{"formula": "CdCoO2", "sg": "P4/mmm", "xc": "CHGNet 0.3.0 (machine-learned potential)", "remark": "not the ground state", "C44 [GPa]": 38.60, "ν (Hill average)": 0.394, "aggregate compressional wave velocity VP [km s⁻¹]": 5.487, "vt (polycrystal) [km s⁻¹]": 2.297, "θD from the mean sound velocity [K]": 339.5}
{"formula": "Ge5Si9", "sg": "R3m", "xc": "Tersoff (force field)", "C44 [GPa]": 49.43, "ν (Hill average)": 0.245, "Vickers hardness HV from an empirical formula [GPa]": 8.313, "aggregate compressional wave velocity VP [km s⁻¹]": 6.827, "vt (polycrystal) [km s⁻¹]": 3.969, "θD from the mean sound velocity [K]": 475.9}
{"formula": "Ga2AlP2Sb", "sg": "P3m1", "xc": "GGA-PBE", "remark": "doubtful", "C44 [GPa]": 33.40, "ν (Hill average)": 0.280, "Vickers hardness HV from an empirical formula [GPa]": 4.813, "aggregate compressional wave velocity VP [km s⁻¹]": 5.064, "vt (polycrystal) [km s⁻¹]": 2.802, "θD from the mean sound velocity [K]": 322.8}
{"formula": "MgSiN2", "sg": "P3m1", "xc": "PET-OMat-S+D3(BJ) (machine-learned potential)", "C44 [GPa]": 65.26}
{"formula": "TiCoAl2", "sg": "P3m1", "xc": "EAM (force field)", "remark": "doubtful: it relaxed to a cell whose proportions differ from the given one's by over 8%", "C44 [GPa]": 24.82, "ν (Hill average)": 0.333, "aggregate compressional wave velocity VP [km s⁻¹]": 5.593, "vt (polycrystal) [km s⁻¹]": 2.801, "θD from the mean sound velocity [K]": 374.3}
{"formula": "Fe4RhCo3", "sg": "P4/mmm", "xc": "MACE-MPA-0 (machine-learned potential)", "C44 [GPa]": 135.6}
{"formula": "ZrSi", "sg": "Fm-3m", "xc": "r2SCAN+rVV10", "C44 [GPa]": 26.96}
{"formula": "Rb2SnGeBr6", "sg": "P4/mmm", "xc": "PET-OMAD-S+D3(BJ) (machine-learned potential)", "C44 [GPa]": 5.99}
{"formula": "ZrTaC", "sg": "P3m1", "xc": "SevenNet-l3i5 (machine-learned potential)", "remark": "doubtful: the cell is unstable against strain in DFT", "C44 [GPa]": 57.30, "ν (Hill average)": 0.319, "aggregate compressional wave velocity VP [km s⁻¹]": 5.246, "vt (polycrystal) [km s⁻¹]": 2.707, "θD from the mean sound velocity [K]": 360.9}
{"formula": "ScPtNiSi2", "sg": "I4mm", "xc": "MACE-MPA-0 (machine-learned potential)", "C44 [GPa]": 45.55}
{"formula": "HfSi2C3", "sg": "P3m1", "xc": "PET-MAD-S 1.6 (machine-learned potential)", "C44 [GPa]": 29.54, "ν (Hill average)": 0.320}
{"formula": "InGa2Al3P6", "sg": "P31m", "xc": "MACE-MPA-0 (machine-learned potential)", "C44 [GPa]": 36.12, "ν (Hill average)": 0.291, "Vickers hardness HV from an empirical formula [GPa]": 6.294, "aggregate compressional wave velocity VP [km s⁻¹]": 6.535, "vt (polycrystal) [km s⁻¹]": 3.547, "θD from the mean sound velocity [K]": 422.0}
{"formula": "Co2Ni3Si10", "sg": "I4/mmm", "xc": "MACE-MPA-0 (machine-learned potential)", "C44 [GPa]": 85.31, "ν (Hill average)": 0.347, "aggregate compressional wave velocity VP [km s⁻¹]": 7.490, "vt (polycrystal) [km s⁻¹]": 3.623, "θD from the mean sound velocity [K]": 512.9}
{"formula": "CdSnPSb", "sg": "R3m", "xc": "PBE+D3(BJ)", "C44 [GPa]": 10.67}
{"formula": "BaPbHf2O6", "sg": "P4/mmm", "xc": "SevenNet-0 (machine-learned potential)", "C44 [GPa]": 74.09, "ν (Hill average)": 0.276, "aggregate compressional wave velocity VP [km s⁻¹]": 5.566, "vt (polycrystal) [km s⁻¹]": 3.098, "θD from the mean sound velocity [K]": 420.2}
{"formula": "Co3Au3O8", "sg": "R32", "xc": "PET-OMat-S (machine-learned potential)", "C44 [GPa]": 37.90}